Simulation summary

r²SCAN+rVV10 predicts that a Cl atom (bonded to Si of the surface; one of 2 alike) of reacted Cl2 (split into 2 × Cl (on Si)) on Si(100)-(2×1), with one F on each dimer atom (coverage 0.85 per nm²) (remark: other products may be lower) has an interatomic distance of the Cl-Si bond (adsorbate to substrate) of 2.03 Å and a height z (z = 0 at the top heavy atom of the adsorbate-free surface) of 0.7 Å.